Calculated properties

- N vacancy near the h-BN/monolayer MoS2 interface, 1.8 Å into the h-BN from interface 1: HSE06+D3(BJ) (remark: one site in one model; shallow levels aren't counted; includes a wider rearrangement of the stack) energetically favored charge state across the whole bandgap of monolayer (ML) MoS2 1 e
- O vacancy in the near-interface region of amorphous Al2O3 on a single MoS2 layer, interface 1, depth 4.4 Å into a-Al2O3, 3 aluminum neighbors: r2SCAN+rVV10 (remark: one site in one model; shallow levels aren't counted; includes a wider rearrangement of the stack; a lower structure may be missing) energetically favored charge state across the whole bandgap of monolayer (ML) MoS2 2 e